Simulation summary

formula  space group  system  method  remark  result
gallium(III) arsenide  -  (Si_As + Si_As) complex, charge -1, spin 1/2, about C2v symmetry, nucleus: Ga with 1 Si at 2.38 Å and 3 As at 2.46 to 2.48 Å, 2.38 Å from the atom with the most spin, mean of 4 alike  PBEsol on HSE06 geometries  probably depends on the cell's size  ∫(ρ↑ − ρ↓) dV over the atom's Voronoi cell 0.002 electrons
gaseous CrCpF  -  name: (cyclopentadienyl)fluorochromium  ωB97M-V//ωB97X-D3(BJ)  -  cation energy change on optimisation from the neutral molecule's geometry -0.31 eV; E(anion, optimized) − E(anion, neutral geometry) -0.34 eV
a-InGaZnO (In:Ga:Zn = 2:1:3)  -  Zn atom (bonded to 4 O; 3.64 Å from the defect) at an O vacancy (charge +2; the missing O was bonded to 2 In and 1 Zn; nearest metals Zn at 2.3 Å, In at 2.3 Å, In at 2.8 Å, In at 3.1 Å and In at 3.2 Å)  r2SCAN  such values missed their lab check; a learned potential made the glass; the sign means little, as η is near 1  ⁶⁷Zn quadrupole coupling C_Q (eQV_zz/h) -11.9 MHz; quadrupolar asymmetry 0.97
bare Cu(100)  -  C atom (bonded to H and 2 C, and to Cu of the surface; one of 3 alike) of intact adsorbed pyridine, coverage 0.99 per nm²  r2SCAN ΔSCF on r2SCAN+rVV10 geometries  not checked against measurements  core-level C 1s binding-energy shift (relative to C bonded to H and 2 C in gaseous pyridine, a mean over 3 such atoms, after adding the adsorbate-free surface's work function) -1.92 eV; initial-state part of the C 1s shift (relative to C bonded to H and 2 C in gaseous pyridine, a mean over 3 such atoms, after adding the adsorbate-free surface's work function) 1.51 eV; final-state (screening) part of the C 1s shift (relative to C bonded to H and 2 C in gaseous pyridine, a mean over 3 such atoms, after adding the adsorbate-free surface's work function) -3.43 eV
ordered Hf0.5Zr0.5O2  Pc  (W_Hf + La_Hf) complex, polar orthorhombic phase, Hf and Zr in alternate (001) planes, charge -1, spin 1, about C1 symmetry, nucleus: Hf with 7 O at 2.04 to 2.24 Å, 3.46 Å from the atom with the most spin  r2SCAN on HSE06 geometries  -  ∫(ρ↑ − ρ↓) dV over the atom's Voronoi cell 0.004 electrons
gaseous Ti(GeH3)(NMe2)3  -  name: tris(dimethylamido)(germyl)titanium  G0W0@ωB97X-D3(BJ)//ωB97X-D3(BJ)  not checked against measurements  binding energy of occupied level 13 counted down from the HOMO, degenerate levels counted once 19.9 eV; binding energy of occupied level 14 counted down from the HOMO, degenerate levels counted once 22.9 eV; binding energy of occupied level 15 counted down from the HOMO, degenerate levels counted once 27.2 eV
polar orthorhombic (Pca21) Hf0.5Zr0.5O2 with Ho on 12.5% of the cation sites and compensating vacancies on 3.12% of the O sites  -  stress-free, one quasi-random Hf14Zr14Ho4O62 cell, single domain, axis 1 the long one and 3 along the polarization as counted from fluorite  PBEsol  not checked against measurements  elastic constant C11 322 GPa; elastic constant C22 368 GPa; elastic constant C33 371 GPa; elastic constant C23 130 GPa; elastic constant C13 115 GPa; elastic constant C12 141 GPa
V_Ga + 3 H near the Al2O3/GaN(0001) interface  -  Al2O3/GaN interface 1, gallium-polar (0001) orientation of the GaN, 0.8 Å into the GaN  HSE06  one site in one model; a metastable level; the defect moves or rebonds away from this site; includes a wider rearrangement of the stack; an unsure charge correction; its depth differs with its charge; this method missed its lab check  +5/+4 trap level above the GaN valence band edge 0.63 eV